First-principles data

r²SCAN predicts that Ti6AlP2 [P-62m] has a plasma frequency of 2.28 eV, an rms band velocity at the Fermi level of 2.91 ×10⁵ m/s, an electrical resistivity times electron MFP of 28.1 ×10⁻¹⁶ Ω m², a minimum plasma energy ħω_p of 1.83 eV, a Drude plasma energy (maximum over directions) of 2.99 eV and a ρλ product along the best axis of 16.5 ×10⁻¹⁶ Ω m².
r²SCAN predicts that LaScPt2Cu [I-4m2] has a magnitude of e²qQ/h at the Sc site of 4.10 MHz, a position of the highest-frequency peak in the scandium NQR spectrum of 0.880 MHz, an EFG tensor eigenvalue Vzz for Cu of -3.37 ×10²¹ V/m², a ηQ(Cu) of 0.00, a magnitude of e²qQ/h at the Cu site of 17.9 MHz and a position of the highest-frequency peak in the copper NQR spectrum of 8.97 MHz.
r²SCAN gives MgPdPtAl [#216] an elastic stiffness constant C11 of 171 GPa, an elastic stiffness constant C12 of 144 GPa and an elastic stiffness constant C44 of 79.4 GPa.
HSE gives C3H8MgN2O6 [P212121] a calculated Eg of 6.82 eV.
r²SCAN+rVV10 predicts that HgPuO2(TeO3)2 [C2/m] has a Pu-site μ_spin magnitude (incl. SOC) of 1.54 Bohr magnetons.
r²SCAN predicts that LaMgNi2Ga2 [#164] has a rigidity modulus of 40.4 GPa, a Young modulus of 105 GPa, a Poisson's ratio ν of 0.30, a density ρ of 6.46 g/cc, an inverse volume compressibility of 88.4 GPa and a universal anisotropy index A^U of 1.8.
r²SCAN gives SrMg2RhGa [#123] an EFG tensor eigenvalue Vzz for Sr of -0.91 ×10²¹ V/m², a ηQ(Sr) of 0.00, a magnitude of e²qQ/h at the Sr site of 6.73 MHz, a position of the highest-frequency peak in the strontium NQR spectrum of 1.12 MHz, an EFG tensor eigenvalue Vzz for Mg of -3.72 ×10²¹ V/m² and a ηQ(Mg) of 0.29.
r²SCAN predicts that Ag5AuZn6 [#65] has an imaginary part of the dielectric constant due to interband transitions at 0.5 eV of 36, an imaginary part of the dielectric constant due to interband transitions at 0.75 eV of 9.2, an imaginary part of the dielectric constant due to interband transitions at 1 eV of 3.8, an imaginary part of the dielectric constant due to interband transitions at 1.25 eV of 2.0, an imaginary part of the dielectric constant due to interband transitions at 1.5 eV of 1.3 and an imaginary part of the dielectric constant due to interband transitions at 2 eV of 4.6.
r²SCAN+rVV10 predicts that Ba2P7Br [#11] has an average Bader volume of Ba of 27.2 Å3, an average Bader volume of P of 23.7 Å3 and an average Bader volume of Br of 36.0 Å3.
r²SCAN+rVV10 shifted to the HSE06 gap predicts that P2Se [#8] has a static index of refraction (electronic only) of 2.82, a clamped-ion dielectric permittivity ε(∞) of 7.97, a refractive index n (λ = 589 nm) of 3.16, a Δn (long-wavelength limit) of 0.553, a birefringence Δn at 589 nm of 0.627 and a direct absorption onset at α = 1 μm⁻¹ of 1.85 eV.
r²SCAN predicts that SrAu3Ge2 [C2/m] has an E_form of -0.40 eV/atom.
r²SCAN+rVV10 shifted to the HSE06 gap predicts that K3Sr2Cl7 [#139] has a direct absorption onset at α = 1 μm⁻¹ of 5.88 eV, a calculated E_onset − Eg of 0.19 eV, a direct absorption onset at α = 10 μm⁻¹ of 7.09 eV, a direct optical absorption coefficient α at λ = 589 nm of 0.00 per μm and a limiting efficiency of a 0.5-micrometre-thick solar cell based on the direct absorption spectrum of 0.0 %.